Simulation summary

Mo(110) (clean surface), Hf atom (bonded to 4 I, and to 4 Mo of the surface) of intact adsorbed HfI4, coverage 0.89 per nm² | r2SCAN+rVV10 (remark: partly dissociated, with a bond stretched by over 18%) | minimum bond distance r_min(Hf–I) 2.86 Å | max. Hf-I bond distance 3.16 Å | d_min(Hf_ads–Mo_surf) 2.73 Å | d_max(Hf–Mo_surf) 3.15 Å | vertical offset Δz from the highest non-H atom of the pre-adsorption surface 2.2 Å